We ran PBEsol on r²SCAN geometries on rhenium diffusing by the vacancy mechanism in hexagonal Ti3SiC2 (P6_3/mmc) (on Si's site, paired with a vacancy of Si) (remark: not checked against measurements; activation energies built on it missed their lab check) and found that its in-plane migration barrier, (001) plane is 0.86 eV and its E_saddle,max (solute hops) − E_min (solute–vacancy pair) is 0.86 eV.

We ran PBEsol on the Si vacancy on Ru/Si-terminated Pnma Ru2Si(100) (ideal cut, lowest-energy termination) (remark: the same calculation in r2SCAN missed its lab check on pure metals' adatoms; its lowest form is Ru vacancy plus Ru on Si's site; a lower path may exist; a lower form of the defect may exist; may depend on the cell's size; this ideal face wouldn't be stable in equilibrium) and found that its activation energy for migration across [010] is 2.53 eV, its Q⊥ (E_f + Em) for diffusion perpendicular to [010], stoichiometric crystal at 300 °C is 3.87 eV and its Em across [010] (from the lowest metastable state on the path) is 2.25 eV.

When vacancy-mediated indium diffusion on the cobalt sublattice in hcp Co (P6_3/mmc) (path: the lowest for long-range travel) is calculated with PBEsol, the migration barrier is 1.30 eV.

When Fe migration by the vacancy mechanism in HfN (Fm-3m) (on N's site, paired with a vacancy of N) is calculated with RPBE on r²SCAN geometries (remark: not checked against measurements; activation energies built on it missed their lab check), the migration barrier in all three dimensions is 2.44 eV and the E_saddle,max (solute hops) − E_min (solute–vacancy pair) is 2.37 eV.

When beryllium diffusing by the vacancy mechanism in hexagonal TaN (P-6m2) (on Ta's site, paired with a vacancy of Ta) is calculated with RPBE on r²SCAN geometries (remark: not checked against measurements; a structure wasn't relaxed in its final electronic state; activation energies built on it missed their lab check), the migration barrier Em (∥ [001]) is 2.68 eV, the upper bound on the migration barrier for three-dimensional diffusion is 3.12 eV and the E_saddle,max (solute hops) − E_min (solute–vacancy pair) is 2.68 eV.

We ran optB86b-vdW on r²SCAN geometries on chromium diffusing by the vacancy mechanism in hexagonal Ti5Si3 (P6_3/mcm) (on Ti's site, paired with a vacancy of Ti) (remark: not checked against measurements; activation energies built on it missed their lab check) and found that its migration barrier Em (∥ [001]) is 3.01 eV, its upper bound on the migration barrier for three-dimensional diffusion is 3.89 eV and its E_saddle,max (solute hops) − E_min (solute–vacancy pair) is 3.46 eV.

We ran optB86b-vdW on r²SCAN geometries on calcium diffusing by the vacancy mechanism in trigonal W2C (P-31m) (on W's site, paired with a vacancy of W) (remark: not checked against measurements; activation energies built on it missed their lab check) and found that its migration barrier Em (∥ [001]) is 3.51 eV, its upper bound on the migration barrier for three-dimensional diffusion is 3.66 eV and its E_saddle,max (solute hops) − E_min (solute–vacancy pair) is 1.77 eV.

We ran RPBE on r²SCAN geometries on Ti_{i} diffusion in cubic NbC (Fm-3m) (remark: not checked against measurements; the ideal crystal is unstable in this method) and found that its migration barrier in all three dimensions is 0.70 eV and its highest saddle-point energy along the Ti diffusion path relative to bulk Ti is 8.05 eV.

When diffusion of the pair of substitutional Zn and a vacancy on Al sites along the Σ3 (112)[1-10] symmetric tilt grain boundary in L12 Al3Sc is calculated with PBEsol (remark: not checked against measurements), the ΔEm ([1-10]) is 0.97 eV, the ΔEm ([11-1]) is 0.99 eV, the lowest activation energy for migration along the boundary minus that in the bulk is -0.06 eV and the migration barrier in the easiest direction minus the bulk's, plus the segregation energy is -0.31 eV.

When Sb_{i} diffusion in orthorhombic TiSi2 (Cmcm) (axes a < c < b) is calculated with RPBE on r²SCAN geometries (remark: not checked against measurements), the migration barrier Em (∥ [001]) is 2.22 eV, the in-plane migration barrier, (010) plane is 2.29 eV, the upper bound on the migration barrier for three-dimensional diffusion is 3.60 eV and the highest saddle-point energy along the Sb diffusion path relative to bulk Sb is 8.16 eV.

We ran r2SCAN on La migration by the vacancy mechanism in ZrSi2 (Cmcm) (on Si's site, paired with a vacancy of Si, axes c < a < b) (remark: not checked against measurements; activation energies built on it missed their lab check) and found that its migration barrier Em (∥ [100]) is 2.16 eV, its upper-bound migration barrier for diffusion in the (010) plane is 2.25 eV and its upper bound on the migration barrier for three-dimensional diffusion is 3.78 eV.

When magnesium diffusing by the vacancy mechanism in hexagonal AlTi2N (P6_3/mmc) (on Al's site, paired with a vacancy of Al) is calculated with r2SCAN (remark: not checked against measurements; activation energies built on it missed their lab check), the in-plane migration barrier, (001) plane is 0.82 eV and the E_saddle,max (solute hops) − E_min (solute–vacancy pair) is 0.77 eV.

We ran PBEsol on r²SCAN geometries on Ge_{i} diffusion in cubic Mo3Si (Pm-3n) (remark: not checked against measurements; a lower path may be missing) and found that its migration barrier in all three dimensions is 1.18 eV and its highest saddle-point energy along the Ge diffusion path relative to bulk Ge is 7.46 eV.

We ran optB86b-vdW on r²SCAN geometries on rhenium diffusing by the vacancy mechanism in hexagonal NbB2 (P6/mmm) (on Nb's site, paired with a vacancy of Nb) (remark: not checked against measurements; activation energies built on it missed their lab check) and found that its in-plane migration barrier, (001) plane is 5.05 eV, its upper bound on the migration barrier for three-dimensional diffusion is 7.88 eV and its E_saddle,max (solute hops) − E_min (solute–vacancy pair) is 4.20 eV.

We ran optB86b-vdW on r²SCAN geometries on Sb_{i} diffusion in tetragonal AlTiN2 (I4_1/amd) (an ordered alloy) (remark: not checked against measurements) and found that its migration barrier Em (∥ [100]) is 2.50 eV, its in-plane migration barrier, (001) plane is 2.64 eV, its migration barrier in all three dimensions is 2.91 eV, its highest saddle-point energy along the Sb diffusion path relative to bulk Sb is 16.37 eV, its relative energy of the true interstitial configuration, referenced to the most stable configuration with the atom on a host site is 1.42 eV and its migration barrier for purely interstitial diffusion, without occupying a host lattice site is 1.08 eV.

We ran r2SCAN on Ge_{i} diffusion in cubic GaAs (path: the lowest for long-range travel, charge 0) and found that its migration barrier is 0.78 eV.

When Os migration by the vacancy mechanism in HfB2 (P6/mmm) (on Hf's site, paired with a vacancy of Hf) is calculated with RPBE on r²SCAN geometries (remark: not checked against measurements; an upper bound; activation energies built on it missed their lab check), the in-plane migration barrier, (001) plane is 5.36 eV, the upper bound on the migration barrier for three-dimensional diffusion is 8.35 eV and the E_saddle,max (solute hops) − E_min (solute–vacancy pair) is 4.26 eV.

When iridium diffusing by the vacancy mechanism in cubic RuSi (Pm-3m) (on Si's site, paired with a vacancy of Si) is calculated with optB86b-vdW on r²SCAN geometries (remark: not checked against measurements; an upper bound; activation energies built on it missed their lab check), the migration barrier in all three dimensions is 1.67 eV and the E_saddle,max (solute hops) − E_min (solute–vacancy pair) is 1.43 eV.

When vanadium diffusing by the vacancy mechanism in hexagonal Zr (P6_3/mmc) (on Zr's site, paired with a vacancy of Zr) is calculated with PBEsol on r²SCAN geometries (remark: not checked against measurements), the in-plane migration barrier, (001) plane is 0.68 eV, the upper bound on the migration barrier for three-dimensional diffusion is 0.77 eV, the E_saddle,max (solute hops) − E_min (solute–vacancy pair) is 0.68 eV and the impurity–vacancy binding energy (positive if attractive) is 0.03 eV.

When Li_{i} diffusion in rhombohedral perovskite AlLaO3 (path: the lowest for long-range travel, charge +1) is calculated with HSE06 (remark: not checked against measurements), the migration barrier is 0.62 eV.

When diffusion of the pair of substitutional P and a vacancy on Al sites along the coincidence interface of Al3Sc(111) with Ti-terminated TiN(111) (matched at 1:4 surface cells, rotated by 0°, TiN strained by -3.4% and -3.4%) is calculated with PBEsol (remark: the same calculation in r2SCAN missed its lab check; an idealized interface), the ΔEm ([10-1]) is 1.50 eV, the ΔEm ([-12-1]) is 1.50 eV, the lowest activation energy for migration along the boundary minus that in the bulk is 0.36 eV and the migration barrier in the easiest direction minus the bulk's, plus the segregation energy is -0.18 eV.

We ran DD-r²SCAN on vacancy-mediated sulfur diffusion on the oxygen sublattice in hexagonal GeO2 (path: the lowest for long-range travel along one line, charge +2) (remark: not checked against measurements) and found that its migration barrier is 3.20 eV.

When Hf migration by the vacancy mechanism in zinc-blende AlAs (F-43m) (path: the lowest for long-range travel, on Al's site, paired with a vacancy of Al, charge -2) is calculated with PBEsol (remark: not checked against measurements), the migration barrier is 1.68 eV, the activation volume for migration (positive when the barrier increases with pressure) is 2.9 Å³, the rate of change of the diffusion barrier with equibiaxial tensile strain in the (001) plane, lowest value over orientations is -45 meV/%, the maximum ∂Em/∂ε_biax over orientations, (001) plane, tensile strain positive is 50 meV/%, the min. dE_m/dε over orientations (uniaxial stress ∥ [110], tensile ε > 0) is -32 meV/% and the max. dE_m/dε over orientations (uniaxial stress ∥ [110], tensile ε > 0) is 60 meV/%.

We ran r2SCAN on diffusion of the pair of substitutional Sb and a vacancy on Si sites along the Σ5 (310)[001] symmetric tilt grain boundary in fluorite CoSi2 (remark: not checked against measurements; a lower path may exist) and found that its ΔEm ([001]) is 2.82 eV, its ΔEm ([1-30]) is 2.88 eV, its lowest activation energy for migration along the boundary minus that in the bulk is 0.98 eV and its migration barrier in the easiest direction minus the bulk's, plus the segregation energy is -1.46 eV.